Calculated properties

crystal & space group & theory & volume [Å3/atom] \\
\hline
Ac$_{3}$FeAl$_{2}$O$_{9}$ & P$\bar{3}$m1, #164 & hybrid DFT (HSE06) & 11.8 \\